rhombohedral InGaZnO4 (R3m) with Ta substituting for 25% of the Ga (3.1×10²¹ dopants per cm³), crystal with Ga and Zn in separate layers, periodic array of neutral dopants, at the undoped r2SCAN lattice, no spin-orbit coupling by r²SCAN (remark: not checked against measurements; dopant states pin the Fermi level, so the carrier count is an estimate) → mean energy of the lowest majority-spin Ta d level in the conduction band (above the valence band edge) 4.13 eV, bottom of the lowest majority-spin Ta d level in the conduction band (above the valence band edge) 3.89 eV, top of the lowest majority-spin Ta d level in the conduction band (above the valence band edge) 4.28 eV, filling of the lowest majority-spin Ta d level in the conduction band 45 %, share on Ta of the lowest majority-spin Ta d level in the conduction band 65 %
rhombohedral InGaZnO4 (R3m) with Ta substituting for 25% of the Zn (3.1×10²¹ dopants per cm³), crystal with Ga and Zn in separate layers, periodic array of neutral dopants, at the undoped r2SCAN lattice, site symmetry m, no spin-orbit coupling by LAK on r2SCAN geometries (remark: not checked against measurements; another form is close in energy, and other methods may prefer it; the valence band edge is ill-defined) → mean energy of the lowest majority-spin Ta d level in the conduction band (above the valence band edge) 3.27 eV, bottom of the lowest majority-spin Ta d level in the conduction band (above the valence band edge) 3.09 eV, top of the lowest majority-spin Ta d level in the conduction band (above the valence band edge) 3.42 eV, filling of the lowest majority-spin Ta d level in the conduction band 100 %, share on Ta of the lowest majority-spin Ta d level in the conduction band 71 %